{"compound": "Ni2Cu5Zn4", "space_group": "C2/m", "method": "r2SCAN", "magnetization M [μB/atom]": 0.00}
{"compound": "AcPd2Si2", "space_group": "I4/mmm", "method": "r2SCAN", "density [g/cm³]": 8.52, "atomization energy per atom [eV per atom]": 5.09, "density of states at the Fermi level [per eV per atom]": 0.461}
{"compound": "hexagonal K2GeF6", "space_group": "P63mc", "system": "site: K2", "method": "r2SCAN+U ΔSCF estimate", "predicted position of the Eu(II) 5d state below the host CB edge [eV]": -0.30}
{"compound": "B(SCC(F)(F)F)3, 350 °C", "method": "Our DFT code (PBE-D3)", "ΔE_rxn on oxide [eV]": -0.50, "common logarithm of the selectivity for the oxide surface": -0.95}
{"compound": "A15 Mo3Al(100)", "method": "r2SCAN", "electron work function [eV]": 4.28}
{"compound": "cation-first GaInAsSb/InAs interface with InAs under +1% strain", "method": "VASP (PBE)", "remark": "positive if it keeps its carrier in the second material", "valence band offset [eV]": -0.320, "CBM offset [eV]": 0.152}
{"compound": "MnBrF", "space_group": "Pmmn", "method": "r2SCAN+rVV10", "density [g/cm³]": 4.16, "energy relative to competing phases [meV atom⁻¹]": 62, "atomization energy per atom [eV per atom]": 3.95}
{"compound": "Si with 39% Ge, doped with 10^19.84 cm⁻³ Ga, grown at 880 °C", "method": "VASP (PBEsol with hybrid band edges)", "remark": "in holes, at the solubility limit", "log10 of the doping limit per cubic centimeter": 20.05}
{"compound": "A15 Ti3Hg", "space_group": "Pm-3n", "method": "r2SCAN+rVV10", "magnetization M [μB/atom]": 0.00}
{"compound": "SV⁰ in 3C-SiC with cap C and back Sn at (−2, +2, +2)% strain", "method": "VASP (PBE)", "axial ZFS parameter [MHz]": 1515, "non-axial zero-field splitting parameter E [MHz]": 178, "C-13 Fermi contact constant A_FC at C1 [MHz]": 42.3, "b(¹³C) at C1 [MHz]": 14.4}
{"compound": "NiSi2-contacted silicon with a type-B interface and a doping level of 3×10²⁰/cm³", "method": "Our DFT code (LDA)", "Φ_Bn [eV]": 0.468, "ideal work of separation [J/m²]": 2.77, "Fermi-level penetration into the slab's own bands [eV]": 0.00, "log₁₀ of the contact resistivity for n-type doping [Ω cm²]": -8.89, "log10 specific contact resistivity, p-type [Ω cm²]": -9.16}
{"compound": "TlBiF8", "space_group": "P21", "method": "r2SCAN+rVV10", "cell volume per atom [Å3/atom]": 17.3}